First-principles data

alpha-NaAlH₄; r2SCAN+rVV10; shear modulus μ 16 GPa; modulus of elasticity 39 GPa
tetragonal RbRu₂S₂ (space group I4/mmm); r2SCAN meta-GGA; shear modulus μ 41 GPa; modulus of elasticity 103 GPa